1. Hf5Zn3 (P63/mcm): r2SCAN net spin moment 0.0 Bohr magnetons per atom
2. Zr5YC2N (P3m1): r2SCAN crystallographic density Dx 6.07 g cm⁻³, cohesive energy of the solid 6.72 eV per atom, density of states at the Fermi energy 0.55 per eV per atom